First-principles data

- trigonal Ti₂SnPtS₈ in P3m1: r2SCAN+rVV10 volume 20.3 Å³ per atom
- trigonal BaMoAsO₆ in P3̄1m: r²SCAN magnetic moment 0.11 μB per atom
- tetragonal InGa₂ in I4/mmm: r²SCAN formation energy 0.12 eV per atom
- monoclinic LiAlSiGeO₆ in P2, +1% biaxial strain in the (010) plane, other dimensions held: evGW0@r2SCAN calculated band gap 7.84 eV
- hexagonal TiO₂ in P6₂22, started as P6222: r²SCAN energy relative to the P63/mmc structure 3.34 meV/atom
- orthorhombic HfTiMn₃Ge₄ in Fmm2: MACE-MPA-0 (machine-learned potential) shear modulus (Hill average) 68.85 GPa, Young's modulus (Hill average) 174.8 GPa, Poisson's ratio (Hill average) 0.270, longitudinal speed of sound in a polycrystal 5.101 km/s, transverse speed of sound in a polycrystal 2.866 km/s, elastic Debye temperature 384.9 K
- tetragonal Ru₂N in I4₁/amd: r²SCAN formation energy 0.47 eV per atom
- rhombohedral BeHgZn₂Te₄ in R3m: r²SCAN hole mass (harmonic mean over directions) 0.247 m_e
- tetragonal CoNiP in P4/nmm, -1.5% biaxial strain in the (100) plane: OFR2 volume 10.5 Å³ per atom
- rhombohedral Sc₄Ni₃In in R3̄m: r2SCAN+rVV10 volume 17.1 Å³ per atom
- tetragonal Na₂UO₄ in I4/mmm: r²SCAN hole mass (harmonic mean over directions) 3.869 m_e
- trigonal Hf₃PtS₆Se₂ in P3m1: SCAN0 calculated smallest direct gap 2.881 eV